{"formula": "free-standing (001) slab of monoclinic (P21/c) HfO2 with 6 cation layers", "case": "with 1 × (3 O replaced by 2 N) on each face per 26 Å² cell", "xc": "r²SCAN+rVV10", "remark": "the same calculation in HSE06 missed its lab check; the k-mesh can miss a band edge", "ionisation potential from the bulk valence band maximum averaged over the two faces [eV]": 8.09}